rev-vdW-DF2 gives monoclinic MoO5Sn (space group P2_1/m) (remark: doubtful: the k-points may have missed a band edge, or a crossing of bands) a mean electron mass of 3.10 electron masses.